Simulation summary

| formula | symmetry | theory | remark | mean electron effective mass [electron masses] |
|---|---|---|---|---|
| K4SiGeAs4 | I222 | r²SCAN+D3(BJ) | - | 1.14 |
| Sr2CaB2O6 | C2/m | r2SCAN meta-GGA | - | 0.60 |
| W4Se5Te3 | P3m1 | r²SCAN+rVV10 | - | 0.45 |
| VMnAl2 intermetallic | F-43m | DFT (PBEsol) | doubtful: the gap is so narrow that the bands may be inverted | 0.84 |
| Ba3Zn3AsP2H3 | R3 | r²SCAN+D3(BJ) | - | 0.21 |
| aluminum tin oxide (Al2Sn4O11) | P-1 | r²SCAN+D3(BJ) | - | 0.31 |
| magnesium tin nitride (MgSnN2) | P3m1 | TASK | - | 0.13 |
| Pb2Hg2Zn3Te7 | R3m | r²SCAN+rVV10 | - | 0.63 |
| lithium antimonide (Li3Sb) | Immm | r2SCAN meta-GGA | doubtful | 0.35 |
| yttrium scandium indium selenide (Y2ScIn3Se6) | C2/m | r2SCAN meta-GGA | doubtful | 0.82 |
| CsYIn2Br5Cl | P1 | DFT (PBEsol) | doubtful | 2.37 |
| Li2Ga2S3Se | C2 | r2SCAN meta-GGA | - | 0.35 |
| cadmium mercury beryllium telluride (Cd3HgBe2Te6) | P3m1 | r2SCAN meta-GGA | - | 0.11 |
| MgHgSeTe | R3m | r2SCAN meta-GGA | - | 0.08 |
| Sn3SSe5 | P3m1 | optPBE-vdW | - | 0.35 |
| CdZn5S5Se | P3m1 | HSEsol | - | 0.19 |
| Bi2O2BrI | P4mm | DFT-LDA | - | 0.35 |
| MgHgS2 | P3m1 | MS2 | - | 0.14 |
| LiSrBi intermetallic | P63/mmc | DFT-LDA | - | 0.34 |
| Mg5Se2STe2 | Cm | r2SCAN meta-GGA | - | 0.23 |
| Ba2AlTaO6 | P4/mmm | DFT (PBEsol) | doubtful | 0.41 |
| Ba2MgP2 | Cmc21 | DFT (PBEsol) | - | 0.44 |
| Ag2HgBr2I2 | P1 | LAK | - | 0.28 |
| tin titanium sulfide (Sn2TiS6) | C2/m | HSE06 hybrid DFT | - | 0.68 |